Simulation summary

Crystal	Symmetry	Case	Method	Remark	Result
LiPbRhTi	F-43m, #216	-	GGA-PBEsol	-	energy of formation -0.44 eV/atom
Al3GaSrY	R3m, #160	-	vdW-DF2	-	volume 22.7 Å³/atom
Al2SSe3Tl2	P3m1, #156	-1% biaxial strain in the (0001) plane	r²SCAN	-	calculated smallest direct gap 1.469 eV
Ta2WCN2	Pm	on the lattice of Ta2NbCN2	r2SCAN+SOC	-	density of states within about 0.2 eV of the Fermi level 0.139 states/eV per atom
AsGa5Sb4	I-4m2, #119	-	GGA-PBEsol	-	energy of formation -0.14 eV/atom
Cu2HgS4Si	I-42m, #121	-	HSE	-	mean electron mass 0.21 m_e
SiTaTi	P4/nmm, #129	-	r²SCAN	-	density of states within about 0.2 eV of the Fermi level 0.507 states/eV per atom
2H-gold	-	+1% uniaxial strain along [11-20]	HSE12s	-	density of states within about 0.2 eV of the Fermi level 0.256 states/eV per atom; mean Fermi velocity 14.63 10⁵ m/s
La2Ag5PtAl4	Cmmm	-	HSE	-	volume 20.2 Å³/atom
Ca2F2GeTe2	P-4m2, #115	-	GGA-PBEsol	without LO-TO splitting	top optical phonon 289 cm-1
B2NiY	Amm2, #38	at 4 GPa	r²SCAN	-	density of states within about 0.2 eV of the Fermi level 0.578 states/eV per atom; mean Fermi velocity 2.827 10⁵ m/s
InBiTe2	R3m	-	rSCAN	-	mean electron mass 0.23 m_e
KLi2RbSe2	P4mm, #99	-	DD-RSH-CAM	-	calculated smallest direct gap 4.415 eV
AlAuTa	I4mm, #107	-	WC	-	density of states within about 0.2 eV of the Fermi level 0.540 states/eV per atom; mean Fermi velocity 4.068 10⁵ m/s
Mg3O8Si2Zn	P-3m1, #164	-	r²SCAN	-	lattice constant a 5.934 Å; lattice constant c 4.782 Å; density 3.672 g/cm³; mean distance to the nearest neighbour 1.767 Å
BeS2Te2Zn3	Amm2, #38	-	GGA-PBEsol	-	transverse speed of sound in a polycrystal 2.506 km/s; elastic Debye temperature 297.4 K
Na2PRb	R-3m, #166	-	BEEF-vdW	-	energy of formation -0.27 eV/atom
BaPt3Ag2	P6/mmm	-	GGA-PBEsol	-	elastic constant C33 252.2 GPa; elastic constant C44 49.04 GPa; Poisson's ratio (Hill average) 0.313; longitudinal speed of sound in a polycrystal 3.973 km/s; transverse speed of sound in a polycrystal 2.073 km/s; elastic Debye temperature 256.0 K
SiY5	C2/m, #12	-	PET-OMat-S (machine-learned potential)	-	volume 30.2 Å³/atom
CuRhTa4	Cmmm, #65	-	GGA-PBEsol	-	lowest optical phonon at the zone centre (negative if imaginary) -50.72 cm⁻¹
AgCdSn2Sr	I-4m2, #119	-	r²SCAN	-	energy of formation -0.40 eV/atom
Cu2P4Sr	I4/mmm, #139	-	r²SCAN	-	density 4.362 g/cm³; mean distance to the nearest neighbour 2.393 Å; lattice constant a 6.688 Å; lattice constant c 5.763 Å; mean distance from the Cu site to its 4 nearest neighbours 2.283 Å
Cl4CsKPd	Pmmm, #47	-	r²SCAN	-	longest distance from Pd to its first shell of neighbours 2.321 Å
Ca2Cu3Ga	Cm, #8	-	PBEsol+D3(BJ)	doubtful: it includes the strain energy of another functional's geometry	energy of formation -0.18 eV/atom